At the r²SCAN+U level, sodium manganese trifluoride (NaMnF₃) in Pnma shows an E_form of -2.97 eV per atom.

At the r²SCAN+rVV10 level, As1 O6 Sb3 in P-1 shows a calculated E_g of 3.41 eV.

According to DFT-r2SCAN, Bi3S4 in P21/m has a charge-current spin polarization P_j (majority spin positive) of 0.0 %, a ħω_p (minimum over directions) of 1.11 eV, a maximum plasma frequency over all directions of 4.99 eV, a resistivity–MFP product of 30.5 10⁻¹⁶ Ω m², a (ρλ)_min (best transport axis) of 19.6 10⁻¹⁶ Ω m² and a resistivity × electron MFP, worst axis of 175.2 10⁻¹⁶ Ω m².

At the DFT-r2SCAN level, Si₂CN₂H₂ in Cmc2₁ shows a calculated E_g of 5.68 eV.

According to r²SCAN, of the electrons alone, at long wavelengths, Be2 Mg1 P2 in P-3m1 has a real part of the refractive index of 2.938 and a birefringence of 0.024.

According to DFT-r2SCAN, kesterite copper cadmium germanium sulfide in I-4 has an E_form of -0.51 eV per atom.

At the HSE06, on the structure from r²SCAN, of the electrons alone, at long wavelengths level, N2 Sr1 Zr1 in R-3m shows a refractive index from the HSE06 hybrid functional of 2.792 and a HSE06 birefringence of 0.201.

At the r²SCAN+rVV10 level, C2 Hf1 Mg2 in P-3m1 shows a calculated density of 6.46 g/cm^3, a formation energy with respect to competing phases of 285 meV atom⁻¹ and a crystal binding energy relative to isolated atoms of 5.31 eV per atom.